{"compound": "hexagonal Sn3PtRu2Mg3", "space_group": "P-62m", "method": "SevenNet-0 (machine-learned potential)", "formation energy from the elements [eV per atom]": -0.38}
{"compound": "monoclinic Zn5Sc2Lu4Si", "space_group": "Cm", "method": "PBEsol", "mean density of states in a window of roughly ±0.4 eV centred on EF [states/eV per atom]": 0.678, "energy of mixing ΔE_mix (reference states: Sc6Zn5Si and Lu6Zn5Si, both in space group Cmmm) [meV/atom]": 7.511}
{"compound": "trigonal Sn2PdPt3La2", "space_group": "P3m1", "method": "r2SCAN", "a [Å]": 4.615, "lattice constant c [Å]": 9.615}
{"compound": "MgRuIn2", "space_group": "Cmcm", "system": "(110) surface, 9.7 Å film", "method": "rev-vdW-DF2", "electron work function [eV]": 3.87}
{"compound": "CoMn2O6", "system": "freestanding sheet", "method": "HSE06", "EA [eV]": 6.59}
{"compound": "α-Sn", "space_group": "Fd-3m", "system": "Te substituting for Sn, 1 in 32", "method": "PBEsol", "remark": "doubtful", "mean density of states in a window of roughly ±0.4 eV centred on EF [states/eV per atom]": 0.244}
{"compound": "B1 scandium monosulphide", "method": "r2SCAN", "mean density of states in a window of roughly ±0.4 eV centred on EF [states/eV per atom]": 0.544}
{"compound": "triclinic MgC5P2H16O9Cl2", "space_group": "P-1", "system": "neutral missing carbon atom (V_{C}) (site 3 of 5), 70-atom simulation cell, with respect to the elemental phases", "method": "r2SCAN+rVV10", "formation enthalpy [eV]": 0.84}
{"compound": "rhombohedral ScLiC2O6", "space_group": "R-3", "system": "boron replacing carbon (B_{C}), on 1 of 8 sublattice sites", "method": "PBEsol", "calculated largest energy gap near the Fermi level [eV]": 3.887, "calculated energy gap between occupied and unoccupied states [eV]": 0.000}
{"compound": "trigonal Zn2Au2CaSr", "space_group": "P-3m1", "system": "(11-20) surface plane, thickness t = 9.0 Å", "method": "PBEsol", "electron work function [eV]": 3.26}
{"compound": "monoclinic CuNaRbP", "space_group": "P2_1/m", "method": "PBEsol", "remark": "doubtful", "direction-averaged hole mass mh (harmonic mean) [m_0]": 1.539}
{"compound": "trigonal V2Mo2S7Te", "space_group": "P3m1", "method": "SOGGA", "mean density of states in a window of roughly ±0.4 eV centred on EF [states/eV per atom]": 0.369, "spin polarization near the Fermi level [%]": -16.23, "maximum local spin moment [μ_B]": 0.725}
{"compound": "rhombohedral Zn2HgMg2Se5", "space_group": "R3m", "system": "(11-20) surface plane, thickness t = 4.1 Å", "method": "PBEsol", "ionization potential (IP) [eV]": 5.88}
{"compound": "monoclinic Sc2Sr2O5", "space_group": "C2/m", "system": "(0 1 0) surface plane, thickness t = 4.1 Å", "method": "r2SCAN", "EA [eV]": 1.15}
{"compound": "monoclinic Pd3Ti2", "space_group": "C2/m", "system": "silver replacing titanium (Ag_{Ti}), on 1 of 12 sublattice sites", "method": "r2SCAN", "remark": "doubtful: it includes the strain energy of another functional's geometry", "energy of substitution [eV]": 1.00}
{"compound": "GaAlNP", "space_group": "Pmc21", "method": "MACE-MPA-0 (machine-learned potential)", "formation energy from the elements [eV per atom]": -0.61}
{"compound": "In4P3As", "system": "thin film exposing the (11-20) face, t_film ≈ 10 Å, surface ∥ parent {110}_cubic, outermost As → N", "method": "BEEF-vdW", "ionization potential (IP) [eV]": 5.34}
{"compound": "monoclinic Al6PAs5", "space_group": "C2", "system": "(1 0 0) surface plane, thickness t = 12.0 Å", "method": "HSE06", "EA [eV]": 4.18}
{"compound": "cubic TaTi3N", "space_group": "Pm-3m", "system": "neutral missing titanium atom (V_{Ti}), 40 atoms/cell", "method": "WC", "mean density of states in a window of roughly ±0.4 eV centred on EF [states/eV per atom]": 0.787}
{"compound": "Ga5N2As3", "space_group": "C2", "method": "PBEsol", "remark": "doubtful: the average over energy may be far from the value at the Fermi level itself, and can even change the other way", "mean density of states in a window of roughly ±0.4 eV centred on EF [states/eV per atom]": 0.040}
{"compound": "trigonal NiCo2HfSi5", "space_group": "P3m1", "system": "neutral nitrogen interstitial (N_{i}), 36 atoms/cell", "method": "r2SCAN", "mean density of states in a window of roughly ±0.4 eV centred on EF [states/eV per atom]": 0.365}
{"compound": "tetragonal Cu2RuTi3", "space_group": "P4/mmm", "system": "neutral missing ruthenium atom (V_{Ru}), 24 atoms/cell", "method": "PBEsol+DMFT", "largest lasting magnetic moment of any d shell in the paramagnetic regime [μ_B]": 0.598, "max. instantaneous d moment [μ_B]": 1.747}
{"compound": "NiAs-type IrSn", "space_group": "P63/mmc", "method": "PBEsol", "mean density of states in a window of roughly ±0.4 eV centred on EF [states/eV per atom]": 0.449}
{"compound": "orthorhombic Mo13Ti3", "space_group": "Amm2", "method": "r2SCAN", "mean density of states in a window of roughly ±0.4 eV centred on EF [states/eV per atom]": 0.607}
{"compound": "monoclinic CdMgTe2", "space_group": "Cm", "system": "(0 1 0) surface plane, thickness t = 9.2 Å", "method": "PBEsol", "ionization potential (IP) [eV]": 5.61}
{"compound": "Y3Cu2Au", "space_group": "P4/mmm", "method": "vdW-DF2", "mean density of states in a window of roughly ±0.4 eV centred on EF [states/eV per atom]": 0.798}
{"compound": "hexagonal Al6Ba5", "space_group": "P-6m2", "method": "AM05", "mean density of states in a window of roughly ±0.4 eV centred on EF [states/eV per atom]": 0.692}
{"compound": "InAl4Sb5", "space_group": "I-4", "system": "(100) surface, 9.8 Å film", "method": "HISS+SOC", "ionization potential (IP) [eV]": 5.06}
{"compound": "tetragonal silicon(IV) sulfide", "system": "antimony replacing silicon (Sb_{Si}), on 1 of 8 sublattice sites", "method": "DD-r2SCANH", "calculated largest energy gap near the Fermi level [eV]": 1.620, "calculated energy gap between occupied and unoccupied states [eV]": 0.000}
{"compound": "tetragonal AlGa2InSb4", "space_group": "P-42m", "system": "neutral aluminum self-interstitial (Al_{i}), 32-atom simulation cell, with respect to the elemental phases", "method": "PET-OMAD-S (machine-learned potential)", "formation enthalpy [eV]": 1.41}
{"compound": "tetragonal Sn5In2Ir5", "space_group": "I4mm", "method": "r2SCAN+rVV10", "remark": "doubtful: the average over energy may be far from the value at the Fermi level itself, and can even change the other way", "mean density of states in a window of roughly ±0.4 eV centred on EF [states/eV per atom]": 0.377}
{"compound": "monoclinic NbTi2CrN4", "space_group": "P2/m", "system": "molybdenum replacing niobium (Mo_{Nb}), on 1 of 4 sublattice sites", "method": "r2SCAN", "energy of substitution [eV]": 1.43}